DFT results

Cs₂AgScCl₆ (#123) / DFT (PBEsol) (remark: without LO-TO splitting) / highest zone-center phonon: 351 cm-1
ThSi (#194) / DFT (r2SCAN) (remark: without LO-TO splitting) / highest zone-center phonon: 250 cm-1